Simulation summary

## CaGa$_2$Al$_2$ in P4/nmm, tetragonal
r2SCAN+rVV10 results
mean density of states in a window of roughly ±0.2 eV centred on E$_F$: 0.197 states/eV per atom

## Ir$_3$Co (11$\bar{2}$0) surface in R$\bar{3}$m, rhombohedral, film thickness 5.4 Å
PBEsol results
mean density of states in a window of roughly ±0.2 eV centred on E$_F$: 1.407 states/eV per atom
spin polarization near the Fermi level: -1.42 %
largest local magnetic moment (spin contribution): 1.803 μB

## Mg$_2$ScZn (110) surface in P4mm, tetragonal, film thickness 17.8 Å
vdW-DF results
mean density of states in a window of roughly ±0.2 eV centred on E$_F$: 0.745 states/eV per atom

## Au$_2$CuSn$_4$ (110) surface in C2/m, monoclinic, film thickness 7.7 Å
HSE06 results
remark: doubtful
mean density of states in a window of roughly ±0.2 eV centred on E$_F$: 0.340 states/eV per atom